## gas-phase dissociative ionization e⁻ + SnCl2(thf) → SnCl(thf) + Cl⁺ + 2 e⁻, thf: tetrahydrofuran
PBE0-D3(BJ)//ωB97X-D3(BJ) results
remark: not checked against measurements
thermodynamic threshold (T = 0 K): 17.07 eV

## pristine Mo(110), N atom (bonded to 3 C, and to Mo of the surface) of intact adsorbed NEt3, surface coverage 0.89 nm⁻²
r2SCAN ΔSCF on r2SCAN+rVV10 geometries results
remark: not checked against measurements
core-level N 1s binding-energy shift (relative to N bonded to 3 C in gaseous NEt3, after adding the adsorbate-free surface's work function): 0.59 eV
initial-state part of the N 1s shift (relative to N bonded to 3 C in gaseous NEt3, after adding the adsorbate-free surface's work function): 3.00 eV
final-state (screening) part of the N 1s shift (relative to N bonded to 3 C in gaseous NEt3, after adding the adsorbate-free surface's work function): -2.41 eV

## reaction HF + Ge(OH)₃(SiH₃) → GeF(OH)₃ + SiH₄ in aqueous solution, 1 M undissociated species in pure water, implicit solvent only
ωB97M-V/C-PCM//B3LYP-D4 results
remark: checked against only a few measurements
reaction free energy at 25 °C: -54.9 kJ/mol

## ZB Al₀.₇₅Sc₀.₂₅N containing 2.08% yttrium (cation basis), cell and ions relaxed to zero stress, single Al₃₅Sc₁₂YN₄₈ SQS cell
r2SCAN+rVV10 results
remark: not checked against measurements
energy relative to the wurtzite phase: 108.0 meV per formula unit

## gas-phase reaction YCl → Y + Cl
a collision-limit estimate on ωB97M-V//PBE0-D3(BJ) results
remark: not checked against measurements
log10 k_∞ (s⁻¹), upper bound, 200 °C: -41.1
log10 k_∞ (s⁻¹), upper bound, 300 °C: -31.3
log10 k_∞ (s⁻¹), upper bound, 400 °C: -24.4

## saddle point for the gas-phase MoO₂Cl₂ + Si₂H₆ → MoH(O)₂Cl + SiH₃SiH₂Cl ligand-exchange reaction, singlet pathway
ωB97X-D3(BJ) results
imaginary-mode wavenumber (magnitude): 224 cm-1
d(Mo–Si) of the additional bond between the reactants: 3.17 Å
Mayer bond order for the additional inter-reactant Mo-Si bond: 0.20
Hirshfeld group charge Q of the atoms originating from the first reactant: -0.06 e

## amorphous InGaZnO4 (cooled at 3 K/ps), O atom (bonded to 2 In, 1 Ga and 1 Zn at 1.99 to 2.34 Å), defect-free, quenched sample 4
HSE06 on r2SCAN geometries results
remark: such values missed their lab check; a learned potential made the glass
C_Q (e²qQ/h) of ¹⁷O: 5.20 MHz

## amorphous multicomponent oxide with In, Ga and Zn cations in a mole ratio of 1:3:2, O atom (of a hydroxyl; neighbours Ga at 1.92 Å (which has 5 O), In at 2.18 Å (5 O); H at 0.980 Å; 0.98 Å from the defect) at interstitial H (charge +1; as a hydroxyl; nearest metals Ga at 2.5 Å, In at 2.6 Å, Zn at 2.7 Å, Ga at 2.9 Å and Ga at 3.3 Å)
DFT-r2SCAN results
remark: not checked against measurements; a learned potential made the glass; without the cell's charged background, about 0.2 eV higher per unit of positive charge; with the core hole its sign may differ
initial-state ΔBE(O 1s) vs. the O mean in the defect-free film: 0.56 eV
change in the atom's initial-state O 1s binding energy on introducing the defect: 1.45 eV

## amorphous Si3N4 with 4.3 NH2 and 4.3 NH per nm², reaction Ru(chd)(CO)3 → Ru(chd)(CO)2* + CO (Ru(chd)(CO)3 = tricarbonyl(1,3-cyclohexadiene)ruthenium) at a full inhibitor layer of acetic acid (bound by AcOH + NH2* → C2H3O2* + NH3; 4.3 per nm²), less one molecule per cell,, 1.16 nm² cell
HSE06-D3(BJ)//r2SCAN+rVV10 results
remark: not checked against measurements; an unconfirmed saddle; its edge-sharing tetrahedra may be unusually reactive; one patch of a glass that a learned potential made; the slab has a lower form
apparent activation energy relative to the separated reactants: 0.93 eV
energy barrier with respect to the adsorbed state: 1.68 eV
inhibitor-induced shift in transition-state energy (inhibited minus uninhibited surface, each at its best site): 0.13 eV

## Si₃Ge (space group P-4m2) with 4.17% of the Si atoms replaced by Bi (1.5×10²¹ cm⁻³), ordered alloy, periodic array of neutral dopants, site beside 2 Si and 2 Ge, at the undoped r2SCAN lattice, site symmetry mm2, no spin-orbit coupling
HSE06 on r2SCAN geometries results
remark: this method missed its lab check; another form is close in energy, and other methods may prefer it; the sampled k-points may miss some valleys
m*_e,opt of the undoped host at matched carrier density with jellium compensation: 0.438 m₀
unscreened Drude plasma energy with the dopants replaced by jellium at the same free-electron density: 2.18 eV

## Si(100)-2×1:H, with a single H on every dimer atom, reaction Mo(MeCp)(CO)2(NO) → Mo(CO)2(NO)* + MeCp* (opening one of the surface's Si-Si bonds; Mo(MeCp)(CO)2(NO) = dicarbonyl(methylcyclopentadienyl)(nitrosyl)molybdenum), 1.18 nm² supercell
HSE06-D3(BJ)//r2SCAN+rVV10 results
remark: not checked against measurements
reaction energy from the separated reactants to the adsorbed products: 1.45 eV

## a free-standing (110) film of 8 cation layers cut from cubic (fluorite, Fm-3m) CeO2, with 1 NH3 taken up on each face per 42 Å² cell
r2SCAN+rVV10 results
remark: not checked against measurements; sensitive to the arrangement of H; the k-mesh can miss a band edge
χ (bulk CBM, two-surface average): 2.71 eV